{"formula": "ZrMgSi", "sg": "P-6m2, hexagonal", "xc": "OFR2", "volume [Å³ per atom]": 18.2}
{"formula": "PdInO2", "sg": "R-3m, rhombohedral", "xc": "HSE06", "volume [Å³ per atom]": 13.9}
{"formula": "ZrNbMoCu", "sg": "F-43m, cubic", "xc": "MACE-MPA-0 (machine-learned potential)", "volume [Å³ per atom]": 16.9}
{"formula": "Al3NPAs", "sg": "P3m1, trigonal", "case": "at a pressure of 4 GPa", "xc": "MACE-MPA-0 (machine-learned potential)", "volume [Å³ per atom]": 17.1}
{"formula": "In4GaPSb4", "sg": "R3m", "xc": "HSE06", "volume [Å³ per atom]": 31.9}
{"formula": "Rb2HOBr", "sg": "P21/m, monoclinic", "case": "-1% [001] uniaxial strain", "xc": "r²SCAN", "volume [Å³ per atom]": 26.3}
{"formula": "ZrPd5", "sg": "Cmmm, orthorhombic", "xc": "mBEEF", "volume [Å³ per atom]": 15.5}
{"formula": "ZrTiAg", "sg": "I4mm, tetragonal", "case": "+2% [100] uniaxial strain", "xc": "TM", "volume [Å³ per atom]": 19.0}
{"formula": "SrPtAl2", "sg": "R-3m, rhombohedral", "xc": "GGA-PBEsol", "volume [Å³ per atom]": 22.5}
{"formula": "ordered Ba2.5Ca1.5Cd", "sg": "P1, triclinic", "xc": "HISS", "volume [Å³ per atom]": 48.9}
{"formula": "Hf2Ta2CN3", "sg": "Cmmm", "xc": "GGA-PBEsol", "volume [Å³ per atom]": 11.1}
{"formula": "Hf3NbBi2P2", "sg": "P3m1, trigonal", "xc": "GGA-PBEsol", "volume [Å³ per atom]": 20.3}